Computed values

At the ωB97M-V//ωB97X-D3(BJ) level, the gas-phase dissociation BMe2(OAc)⁻ → BMe(OAc) + CH3⁻ (remark: not checked against measurements; the ion is at best metastable; a dipole-bound anion wouldn't show in this basis) shows a 0 K dissociation energy of 3.13 eV.
According to ωB97M-V//ωB97X-D3(BJ), the gas-phase dissociation InMe2(acac)⁺ → InMe2 + acac⁺ (rearranged) (acac: acetylacetonato) (remark: not checked against measurements) has a 0 K dissociation energy of 4.52 eV.